## LuNpF6 (Pmn2_1)
DFT (r2SCAN) results
mean atomic volume: 13.0 Å³ per atom

## chalcopyrite LiInS2
DFT (PBE) results
magnetic moment: 0.00 μ_B/atom

## LiNi4O5 (I4/m)
DFT (r2SCAN) results
mean atomic volume: 8.7 Å³ per atom

## SmRu2 (R-3m)
DFT (PBE) results
remark: 4f moments left out
magnetic moment: 0.00 μ_B/atom

## Ta4MoCN4 (Amm2)
r2SCAN+rVV10 results
volumetric mass density: 13.86 g/cm3
decomposition energy ΔEd (compound minus competing phases): 18 meV atom⁻¹
cohesive energy: 7.79 eV atom⁻¹
electronic density of states at the Fermi level N(EF): 0.06 per eV per atom

## MnTcBr6 (P312), double counting: following, kelvin: 600
PBEsol+DMFT at 600 K results
magnetic-ion share of the DMFT DOS at the gap edge where that share is smaller (0 if gapless or if a wide band sets the gap): 48 %

## ZrSeS (P3m1)
r2SCAN+rVV10 results
volumetric mass density: 4.62 g/cm3
decomposition energy ΔEd (compound minus competing phases): 0 meV atom⁻¹
cohesive energy: 5.60 eV atom⁻¹

## RbSbF6 (R-3)
hybrid DFT (HSE06) results
calculated minimum vertical gap between the valence and conduction bands: 7.84 eV